Compound & Case & Method & Remark & Forward activation energy [eV] \\
\hline
a Si dangling bond (backed by three O) near the interface of SiO2 on Si(110) & 4.3 Å into the amorphous SiO2 from interface 2, total charge 0, reaction: Si• + HF → Si-F + H & DFT-HSE06 & one path at one site in one model; the released atom ends up bonded, not free; may include a change elsewhere in the stack; the reactants have a lower arrangement; not checked against measurements & 0.37 \\